First-principles data

| Compound | Space group | Case | Method | Calculated E_g [eV] | lab value |
|---|---|---|---|---|---|
| Mg3InLa2PtLi | Cm | - | HSEsol | 0.0 | - |
| Al4Si2SeS | I-4 | - | MS-PBEl | 1.4 | - |
| Sc5In2Al(100) slab | I4/mmm | 8.9 Å thick layer | HISS | 0.0 | - |
| Ti3WNi2(101) slab | P4/mmm | 11.7 Å thick layer | HSE06 | 0.0 | - |
| Hf4MoPd3(110) slab | P4/mmm | 11.5 Å thick layer | HSE12s | 0.0 | - |
| MoBiO4 | Pnc2 | (010) surface, 8.1 Å film | r2SCAN | 0.4 | - |
| Mo3MnRu2 | P4/mmm | - | HSE06 | 0.0 | - |
| LaRuSi2(010) slab | P21/m | 8.2 Å thick layer | HSE06 | 0.0 | - |
| ThOI2 | R3m | two-dimensional structure, number of layers: 2 | HSE12 | 2.8 | - |
| silver indium diselenide (AgInSe2) | P3m1 | (11-20)-oriented surface, 8.6 Å thick layer | LDA | 0.7 | bulk AgInSe2 (chalcopyrite, I-42d): band gap = 1.24 eV (300 K) |
| CaPb2Te3(11-20) slab | P-3m1 | 11.3 Å thick layer | HISS | 1.4 | - |
| CoPt6Ni5(010) slab | Cmmm | 5.7 Å thick layer | r2SCAN | 0.0 | - |